Computed values

Q: What does rev-vdW-DF2 give for the CH2CN adsorbate on Co(0001)?
A: The shortest bond from adsorbate C to surface Co is 2.00 Å, the shortest bond from adsorbate N to surface Co is 1.94 Å, the C-H bond length within the adsorbate is 1.09 Å, the C-C bond length within the adsorbate is 1.42 Å and the C-N bond length within the adsorbate is 1.30 Å.

Task: estimate the rev-vdW-DF2 result for CH3N(C)CH2CH adsorbed on Al/Co-terminated CoAl(110) (remark: the program warned about an electronic state).
Answer: shortest bond from adsorbate C to surface Co 1.82 Å, shortest bond from adsorbate C to surface Al 2.44 Å, shortest bond from adsorbate H to surface Co 1.65 Å, longest C-N bond length within the adsorbate 1.47 Å, C-C bond length within the adsorbate 1.52 Å and C-H bond length within the adsorbate 1.21 Å

Task: estimate the rev-vdW-DF2 result for C2H4* on Co/Si-terminated CoSi(100).
Answer: shortest bond from adsorbate C to surface Co 2.05 Å, C-H bond length within the adsorbate 1.09 Å and C-C bond length within the adsorbate 1.42 Å